Calculated properties

GGA-PBEsol run on Ti5BaO11 [P21/c] finished: electronic part of the relative permittivity (εel) = 5.97
BLYP run on Cr2O3 [R-3c] finished: electronic part of the relative permittivity (εel) = 9.43 [observed: electronic permittivity 6.5 (from n squared)]